First-principles data

| crystal | symmetry | system | method | remark | result |
|---|---|---|---|---|---|
| Si3Ge2Sn | P3m1 | +0.5% (0001) biaxial strain | DFT (r2SCAN) | - | energy relative to the unstrained cell 0.574 meV/atom; mean in-plane stress, positive in tension 0.889 GPa |
| ordered W0.5Mo0.5Te2 | - | ultrathin sheet, biaxial in-plane strain ε = +0.5% | PET-OMAD-S (machine-learned potential) | - | energy relative to the unstrained cell 0.556 meV/atom; mean in-plane stress, positive in tension 0.493 N/m |
| K2Zn6O7 | P42/mnm | +1.5% (100) biaxial strain, out-of-plane dimension fixed | DFT (r2SCAN) | - | energy relative to the unstrained cell 1.640 meV/atom; mean in-plane stress, positive in tension 2.765 GPa |
| chalcopyrite zinc germanium diarsenide | - | -1% (110) biaxial strain | PET-MAD-S 1.6 (machine-learned potential) | - | energy relative to the unstrained cell 1.963 meV/atom; mean in-plane stress, positive in tension -1.414 GPa |
| TaMoSe4 | Pmmn | +3% (010) biaxial strain | PBE+D3(BJ) | - | energy relative to the unstrained cell 21.14 meV/atom; mean in-plane stress, positive in tension 5.416 GPa |
| W2MoSi6 | C222 | +0.8% (001) biaxial strain | DFT-PBE | - | energy relative to the unstrained cell 2.074 meV/atom; mean in-plane stress, positive in tension 3.107 GPa |
| Pb3STe2 | I4/mmm | uniaxially strained by +2.4% along [001] | DFT-PBEsol | - | energy relative to the unstrained cell 6.172 meV/atom; uniaxial stress, positive in tension 2.527 GPa |
| CuRh2Se4 | Fd-3m | +1% (110) biaxial strain, out-of-plane dimension fixed | DFT-PBEsol | - | energy relative to the unstrained cell 2.510 meV/atom; mean in-plane stress, positive in tension 2.115 GPa |
| ZrV4N5 | Immm | uniaxially strained by -1.2% along [100] | DFT-PBEsol | doubtful | energy relative to the unstrained cell 1.859 meV/atom |
| CaCdZnS3 | P3m1 | -2% (0001) biaxial strain | PET-OMat-S (machine-learned potential) | - | energy relative to the unstrained cell 5.451 meV/atom; mean in-plane stress, positive in tension -1.744 GPa |
| Na3AlP2 | C2/c | -3% (001) biaxial strain | PET-OMat-S+D3(BJ) (machine-learned potential) | - | energy relative to the unstrained cell 6.549 meV/atom; mean in-plane stress, positive in tension -1.761 GPa |
| rutile (titania) | - | -3% (001) biaxial strain, out-of-plane dimension fixed | PET-OMat-S (machine-learned potential) | - | energy relative to the unstrained cell 27.99 meV/atom; mean in-plane stress, positive in tension -15.17 GPa |
| BaYCu2O5 | P4/mmm | -2.25% (001) biaxial strain, out-of-plane dimension fixed | PET-OMAD-S (machine-learned potential) | - | energy relative to the unstrained cell 17.01 meV/atom; mean in-plane stress, positive in tension -10.52 GPa |
| LaYAl2O6 | I-42m | -1.5% (001) biaxial strain, out-of-plane dimension fixed | SevenNet-0 (machine-learned potential) | - | energy relative to the unstrained cell 6.326 meV/atom; mean in-plane stress, positive in tension -6.533 GPa |
| ordered InSb0.5As0.5 | P-4m2 | uniaxially strained by +1.5% along [001] | MACE-MPA-0 (machine-learned potential) | - | energy relative to the unstrained cell 0.658 meV/atom; uniaxial stress, positive in tension 0.438 GPa |
| Li7SbO6 | R3 | +3.6% shear, axes [1-100] and [11-20] | DFT-PBEsol | - | energy relative to the unstrained cell 1.882 meV/atom; shear stress 1.819 GPa |